First-principles data

PBEsol run on Cd5Mg2Se7 in No. 160 finished: electron effective mass = 0.09 m₀
rVV10 run on C2HCl5 in Pnma, +1.6% uniaxial strain along [001] finished: electron effective mass = 1.96 m₀
TPSS run on C10H24Cu2N4O8 in P-1 (remark: not the ground state; doubtful) finished: electron effective mass = 3.95 m₀
rev-vdW-DF2 run on CdSn2O2Cl2 in No. 12 finished: electron effective mass = 0.49 m₀
r2SCAN+rVV10 run on CsCoS2 in No. 160, using the CsIrS2 cell parameters finished: electron effective mass = 0.65 m₀
mBEEF run on MnC18N5H16O4 in No. 2, uniaxially strained by +4.5% along [001], zero transverse strain (remark: doubtful) finished: electron effective mass = 3.24 m₀
mBEEF run on Ba4AsTe2I in No. 139, using the Ba4SbTe2I cell parameters finished: electron effective mass = 0.43 m₀
TASK run on chalcopyrite copper gallium ditelluride in No. 122, uniaxially strained by +3% along [100], zero transverse strain finished: electron effective mass = 0.10 m₀
r2SCAN+D3(BJ) run on CH3F in No. 14 finished: electron effective mass = 1.04 m₀
r2SCAN run on Be8CoIrAl2 in No. 115, under uniaxial strain of -1% in the [100] direction finished: electron effective mass = 0.37 m₀
rVV10 run on CaPb2Br6 in No. 166 finished: electron effective mass = 0.40 m₀
PBEsol run on KYHfTiO6 in No. 216 finished: electron effective mass = 0.50 m₀
HSE06 run on H2CdF4 in No. 12, at a pressure of 5 GPa finished: electron effective mass = 0.49 m₀
HSE06+D3(BJ) run on C2H6Ca in P21/c finished: electron effective mass = 0.73 m₀
GLLB-SC run on C6H6N2O4S in No. 9 (remark: doubtful) finished: electron effective mass = 7.40 m₀
r2SCAN+rVV10 run on carbon disulphide in No. 64 (remark: doubtful) finished: electron effective mass = 1.52 m₀
MVS run on ordered Sn0.5Si0.5S0.5Se1.5 in No. 11 finished: electron effective mass = 0.41 m₀
AK13 run on K5AgO2Te in No. 123 (remark: doubtful) finished: electron effective mass = 1.41 m₀
MGGAC run on Mg5HgS4Se2 in P3m1, -4.5% biaxial strain in the (11-20) plane finished: electron effective mass = 0.31 m₀
PBEsol run on ordered ZnS0.25Se0.5Te0.25 in No. 121 finished: electron effective mass = 0.10 m₀
PBEsol run on Cu6TaVTe8 in No. 115, +3% equibiaxial strain in (110) finished: electron effective mass = 1.11 m₀
LDA run on LiRhS2 in No. 166 finished: electron effective mass = 0.72 m₀
PBEsol run on ordered Mg0.5Cd0.5S0.75Se0.25 in No. 5 finished: electron effective mass = 0.18 m₀
GLLB-SC run on ZrSnS2Se2 in No. 156, -1.2% equibiaxial strain in (0001) finished: electron effective mass = 0.44 m₀